r²SCAN+rVV10//rev-vdW-DF2 predicts that RuO(C2H4)F3 adsorbed on Ru(0001) (remark: the same calculation in rev-vdW-DF2 missed its lab check) has a ΔEf (vs. Ru(s), CH4(g), HF(g), H2O(g), H2(g)) of 1.00 eV. r²SCAN+rVV10//rev-vdW-DF2 predicts that Mo(PhEt) adsorbed on Mo(110) precovered with 8.0 O per nm² (1.12 nm² cell, PhEt: ethylbenzene) (remark: the same calculation in rev-vdW-DF2 missed its lab check on clean surfaces) has a formation energy relative to Mo(s), CH4(g) and H2(g) of 7.84 eV.